First-principles data

1. Mo5Ge3C (space group P63/mcm), r2SCAN structure: HSE06 + Boltzmann transport with a constant mean free path (remark: the same calculation in r2SCAN missed its lab check; so anisotropic that a polycrystal's value can lie far from the mean) weak-field ordinary Hall coefficient at 295 K with the magnetic field along the a axis -0.755 ×10⁻¹⁰ m³/C, low-field ordinary Hall coefficient R$_H$ at 295 K for B ∥ c -9.63 ×10⁻¹⁰ m³/C, direction-averaged ordinary low-field Hall coefficient R$_H$ at 295 K (negative for electrons) -3.71 ×10⁻¹⁰ m³/C
2. pyrite-type NiAs2 (space group Pa-3), r2SCAN structure: r2SCAN with spin–orbit coupling + Boltzmann transport with a constant mean free path (remark: the same calculation in r2SCAN missed its lab check) initial slope dρ_H/dB of the ordinary Hall resistivity at 295 K (negative if electron-like) 17.3 ×10⁻¹⁰ m³/C
3. cubic ScAu$_2$In (space group Fm$\bar{3}$m): RPBE + Boltzmann transport with electron-phonon scattering (remark: the same calculation in r2SCAN missed its lab check on Hall coefficients for a constant mean free path; the phonons aren't converged) initial slope dρ_H/dB of the ordinary Hall resistivity at 295 K (negative if electron-like) 0.527 ×10⁻¹⁰ m³/C, phonon-limited Hall mobility μ$_H$ at 295 K 2.5 cm2/V·s
4. hexagonal LaPdSb (space group P6$_3$/mmc), r2SCAN structure: LAK + Boltzmann transport with a constant relaxation time (remark: the same calculation in r2SCAN missed its lab check on Hall coefficients for a constant mean free path; without dispersion, so weakly bound layers or chains may lie too far apart; so anisotropic that a polycrystal's value can lie far from the mean) weak-field ordinary Hall coefficient at 295 K with the magnetic field along the a axis 212 ×10⁻¹⁰ m³/C, low-field ordinary Hall coefficient R$_H$ at 295 K for B ∥ c 196 ×10⁻¹⁰ m³/C, direction-averaged ordinary low-field Hall coefficient R$_H$ at 295 K (negative for electrons) 207 ×10⁻¹⁰ m³/C
5. hcp Sr (space group P63/mmc), r2SCAN structure: PBEsol + Boltzmann transport with a constant mean free path (remark: the same calculation in r2SCAN missed its lab check) weak-field ordinary Hall coefficient at 295 K with the magnetic field along the a axis 5.09 ×10⁻¹⁰ m³/C, low-field ordinary Hall coefficient R$_H$ at 295 K for B ∥ c 33.4 ×10⁻¹⁰ m³/C, direction-averaged ordinary low-field Hall coefficient R$_H$ at 295 K (negative for electrons) 14.5 ×10⁻¹⁰ m³/C
6. Zr2SbP (space group P63/mmc), r2SCAN structure: r2SCAN with spin–orbit coupling + Boltzmann transport with a constant mean free path (remark: the same calculation in r2SCAN missed its lab check) weak-field ordinary Hall coefficient at 295 K with the magnetic field along the a axis -17.3 ×10⁻¹⁰ m³/C, low-field ordinary Hall coefficient R$_H$ at 295 K for B ∥ c -7.53 ×10⁻¹⁰ m³/C, direction-averaged ordinary low-field Hall coefficient R$_H$ at 295 K (negative for electrons) -14.1 ×10⁻¹⁰ m³/C
7. YPd2Si2 (space group I4/mmm), r2SCAN structure: LAK + Boltzmann transport with a constant mean free path (remark: the same calculation in r2SCAN missed its lab check) weak-field ordinary Hall coefficient at 295 K with the magnetic field along the a axis 1.27 ×10⁻¹⁰ m³/C, low-field ordinary Hall coefficient R$_H$ at 295 K for B ∥ c -1.02 ×10⁻¹⁰ m³/C, direction-averaged ordinary low-field Hall coefficient R$_H$ at 295 K (negative for electrons) 0.510 ×10⁻¹⁰ m³/C
8. tetragonal LaNi$_2$Sn$_2$ (space group I4/mmm), r2SCAN structure: HSE06 + Boltzmann transport with a constant relaxation time (remark: the same calculation in r2SCAN missed its lab check on Hall coefficients for a constant mean free path) weak-field ordinary Hall coefficient at 295 K with the magnetic field along the a axis 2.65 ×10⁻¹⁰ m³/C, low-field ordinary Hall coefficient R$_H$ at 295 K for B ∥ c -1.08 ×10⁻¹⁰ m³/C, direction-averaged ordinary low-field Hall coefficient R$_H$ at 295 K (negative for electrons) 1.41 ×10⁻¹⁰ m³/C
9. rhombohedral BaCu$_2$Ga (space group R$\bar{3}$m), r2SCAN structure: r2SCAN with spin–orbit coupling + Boltzmann transport with a constant mean free path (remark: the same calculation in r2SCAN missed its lab check; so anisotropic that a polycrystal's value can lie far from the mean) weak-field ordinary Hall coefficient at 295 K with the magnetic field along the a axis 0.538 ×10⁻¹⁰ m³/C, low-field ordinary Hall coefficient R$_H$ at 295 K for B ∥ c 3.79 ×10⁻¹⁰ m³/C, direction-averaged ordinary low-field Hall coefficient R$_H$ at 295 K (negative for electrons) 1.62 ×10⁻¹⁰ m³/C
10. Mo: PBEsol + Boltzmann transport with electron-phonon scattering (remark: the same calculation in r2SCAN missed its lab check on Hall coefficients for a constant mean free path) initial slope dρ_H/dB of the ordinary Hall resistivity at 295 K (negative if electron-like) 1.68 ×10⁻¹⁰ m³/C, phonon-limited Hall mobility μ$_H$ at 295 K 32 cm2/V·s
11. monoclinic Pd$_7$Se$_2$ (space group P2$_1$/c), r2SCAN structure, axes b < a < c: HSE06 + Boltzmann transport with a constant relaxation time (remark: the same calculation in r2SCAN missed its lab check on Hall coefficients for a constant mean free path; the mean Hall coefficient's sign depends on the scattering that is assumed) direction-averaged ordinary low-field Hall coefficient R$_H$ at 295 K (negative for electrons) 0.642 ×10⁻¹⁰ m³/C
12. tetragonal YRu$_2$Ge$_2$ (space group I4/mmm), r2SCAN structure: r2SCAN + Boltzmann transport with a constant mean free path (remark: this method missed its lab check) weak-field ordinary Hall coefficient at 295 K with the magnetic field along the a axis 2.77 ×10⁻¹⁰ m³/C, low-field ordinary Hall coefficient R$_H$ at 295 K for B ∥ c 0.382 ×10⁻¹⁰ m³/C, direction-averaged ordinary low-field Hall coefficient R$_H$ at 295 K (negative for electrons) 1.98 ×10⁻¹⁰ m³/C